Calculated properties

According to LAK on r2SCAN geometries, an In atom (bonded to 5 O; 3.69 Å from the defect) at interstitial H (charge +1; as a hydroxyl; nearest metals In at 2.6 Å, In at 2.7 Å, In at 2.7 Å, Zn at 2.7 Å and Zn at 3.6 Å) in amorphous InGaZnO4 with a low mass density of 5.24 g cm⁻³ (remark: such values missed their lab check, which had only other elements; a learned potential made the glass) has a QCC C_Q for In-115 of 320 MHz.